FeSi₃ [P2₁/m, No. 11]
functional: r²SCAN
absorption of a small sphere in water (400 to 700 nm): 7.3 μm²/μm³
absorption of a small sphere in water (700 to 1350 nm): 2.6 μm²/μm³

Pd3In2As [Cmcm]
functional: r²SCAN
absorption of a small sphere in water (400 to 700 nm): 20 μm²/μm³
absorption of a small sphere in water (700 to 1350 nm): 5.3 μm²/μm³

Sc₂ZrSn [P4/mmm, No. 123]
functional: r²SCAN
absorption of a small sphere in water (400 to 700 nm): 19 μm²/μm³
absorption of a small sphere in water (700 to 1350 nm): 7.3 μm²/μm³

HfTaB₄ [P6/mmm, No. 191]
functional: r²SCAN
absorption of a small sphere in water (400 to 700 nm): 19 μm²/μm³
absorption of a small sphere in water (700 to 1350 nm): 4.4 μm²/μm³

HfCrAl₆ [P4/mmm, No. 123]
functional: r²SCAN
absorption of a small sphere in water (400 to 700 nm): 11 μm²/μm³
absorption of a small sphere in water (700 to 1350 nm): 4.5 μm²/μm³

Zr2VMn3 [R-3m]
functional: r²SCAN
absorption of a small sphere in water (400 to 700 nm): 13 μm²/μm³
absorption of a small sphere in water (700 to 1350 nm): 4.9 μm²/μm³

Sr₃Pd₃Zn [Cmcm, No. 63]
functional: r²SCAN
absorption of a small sphere in water (400 to 700 nm): 31 μm²/μm³
absorption of a small sphere in water (700 to 1350 nm): 8.0 μm²/μm³

ScZr₂GaC [P4/mmm, No. 123]
functional: r²SCAN
absorption of a small sphere in water (400 to 700 nm): 8.4 μm²/μm³
absorption of a small sphere in water (700 to 1350 nm): 3.4 μm²/μm³

Ba₂Au₃Ge [Pmm2, No. 25]
functional: r²SCAN
absorption of a small sphere in water (400 to 700 nm): 23 μm²/μm³
absorption of a small sphere in water (700 to 1350 nm): 7.9 μm²/μm³

Sr₂Ca₂Ag₁₅ [R3̄m, No. 166]
functional: r²SCAN
absorption of a small sphere in water (400 to 700 nm): 44 μm²/μm³
absorption of a small sphere in water (700 to 1350 nm): 2.9 μm²/μm³

C15 LaOs₂ [Fd3̄m, No. 227]
functional: r²SCAN
absorption of a small sphere in water (400 to 700 nm): 12 μm²/μm³
absorption of a small sphere in water (700 to 1350 nm): 2.2 μm²/μm³

Pd₂PtB [Imm2, No. 44]
functional: r²SCAN
absorption of a small sphere in water (400 to 700 nm): 19 μm²/μm³
absorption of a small sphere in water (700 to 1350 nm): 4.3 μm²/μm³

NbNiPd [Cmcm, No. 63]
functional: r²SCAN
absorption of a small sphere in water (400 to 700 nm): 9.4 μm²/μm³
absorption of a small sphere in water (700 to 1350 nm): 4.3 μm²/μm³

SrCaPd2 [P4/mmm]
functional: r²SCAN
absorption of a small sphere in water (400 to 700 nm): 34 μm²/μm³
absorption of a small sphere in water (700 to 1350 nm): 4.7 μm²/μm³

stannite Cu₂HgSnSe₄
functional: r²SCAN
absorption of a small sphere in water (400 to 700 nm): 11 μm²/μm³
absorption of a small sphere in water (700 to 1350 nm): 5.0 μm²/μm³

SrLa₂AlO [P4/mmm, No. 123]
functional: r²SCAN+rVV10
absorption of a small sphere in water (400 to 700 nm): 26 μm²/μm³
absorption of a small sphere in water (700 to 1350 nm): 4.7 μm²/μm³

Mg₃RhAg₂ [P3̄m1, No. 164]
functional: r²SCAN
absorption of a small sphere in water (400 to 700 nm): 21 μm²/μm³
absorption of a small sphere in water (700 to 1350 nm): 2.9 μm²/μm³

V4WFe5 [P4/mmm]
functional: r²SCAN
absorption of a small sphere in water (400 to 700 nm): 11 μm²/μm³
absorption of a small sphere in water (700 to 1350 nm): 5.1 μm²/μm³

Fe₃Ni [P2/m, No. 10]
functional: r²SCAN
absorption of a small sphere in water (400 to 700 nm): 16 μm²/μm³
absorption of a small sphere in water (700 to 1350 nm): 5.1 μm²/μm³

Y₃Ni₄Zn₂ [C2/m, No. 12]
functional: r²SCAN
absorption of a small sphere in water (400 to 700 nm): 18 μm²/μm³
absorption of a small sphere in water (700 to 1350 nm): 5.5 μm²/μm³

Mn₆FeCo [P4/mmm, No. 123]
functional: r²SCAN
absorption of a small sphere in water (400 to 700 nm): 11 μm²/μm³
absorption of a small sphere in water (700 to 1350 nm): 3.4 μm²/μm³

SrAt₃ [P2₁/m, No. 11]
functional: r²SCAN+rVV10
absorption of a small sphere in water (400 to 700 nm): 26 μm²/μm³
absorption of a small sphere in water (700 to 1350 nm): 0.83 μm²/μm³

Sc8C3OS3 [R-3m]
functional: r²SCAN
absorption of a small sphere in water (400 to 700 nm): 14 μm²/μm³
absorption of a small sphere in water (700 to 1350 nm): 12 μm²/μm³

Rh₃As₂ [P4̄m2, No. 115]
functional: r²SCAN
absorption of a small sphere in water (400 to 700 nm): 12 μm²/μm³
absorption of a small sphere in water (700 to 1350 nm): 5.1 μm²/μm³